DFT results

PuCoC2 (010) surface (space group #38), film 9.0 angstroms in thickness / rVV10 (remark: doubtful) / computed band gap 0.00 eV
Zn8S3Se2Te3 (space group #6), V_Te (q = 0) defect (site 3 of 3), 32-atom cell, μi = μi(pure element) / r2SCAN (remark: doubtful: it includes the strain energy of another functional's geometry) / formation energy 2.87 eV